{"formula": "willemite-II trisilicon tetranitride", "case": "neutral Si monovacancy (V_Si), supercell of 28 atoms", "xc": "GGA-PBE", "remark": "doubtful", "largest spin moment on one atom [μB]": 0.444}
{"formula": "VNiSi", "sg": "F-43m", "xc": "GGA-PBEsol", "largest spin moment on one atom [μB]": 0.741}
{"formula": "FeOCl", "sg": "P2/c", "xc": "LDA", "largest spin moment on one atom [μB]": 3.777}
{"formula": "fergusonite yttrium orthoniobate", "case": "substitutional N on the O site (N_O) (4-fold site), dopant: N, 12.5%", "xc": "GGA-PBE", "remark": "doubtful", "largest spin moment on one atom [μB]": 0.468}
{"formula": "CoTa2O6", "sg": "P42/mnm", "case": "(001) surface, 4.5 Å film", "xc": "GGA-PBEsol", "largest spin moment on one atom [μB]": 2.482}
{"formula": "Ba2FeTaO6", "sg": "P4/mmm", "xc": "r²SCAN", "largest spin moment on one atom [μB]": 3.986}
{"formula": "MgMnZn2Cl8", "case": "sheet", "xc": "r2SCAN+rVV10", "largest spin moment on one atom [μB]": 4.451}
{"formula": "CrFe2Al", "sg": "Fm-3m", "xc": "GGA-PBEsol", "largest spin moment on one atom [μB]": 0.948}